First-principles data

Ca2VO4 in I-42d, spins ferromagnetic by r²SCAN -> directional harmonic mean hole mass ⟨1/mh*⟩⁻¹ 2.576 m0, maximum spin magnetic moment on a single atom 0.901 Bohr magnetons, median energy of optical transitions 7.608 eV
Ta2NiAs in P2_1/m by GGA-PBEsol -> volume per atom 15.0 A^3/atom
In6S2Te7 in C2/m by r²SCAN -> N(E) within ~0.4 eV of EF 0.316 states/eV per atom
Ag3AlB8 in P6/mmm by r²SCAN -> ρ_calc 6.016 g cm⁻³, average nearest-neighbor distance 2.025 Å, cell length a 3.018 Å, lattice parameter c 15.29 Å, mean distance between the silver site and the 12 closest atoms 2.683 Å
CsHgSbCl6 in P312 by PET-OMat-S (machine-learned potential) -> lowest q = 0 optical phonon frequency ν_opt (minus sign if imaginary) -29.51 cm^-1
Zr2CdAl in P4/mmm, cell parameters taken from Zr2ZnAl by r²SCAN -> C13 126.5 GPa, C33 188.9 GPa, C44 107.5 GPa, Poisson's ratio (Voigt–Reuss–Hill average) 0.338
Ir4CuPt3 in Fmm2 by PET-OMat-S (machine-learned potential) -> bulk modulus K 272 GPa
Sr2TcO4 in I4/mmm by r2SCAN+rVV10 -> optical reflectance for 589 nm light 0.254 %, 589 nm refractive index 1.039, k at 589 nm 0.095, 193 nm refractive index 2.245, k at 193 nm 0.740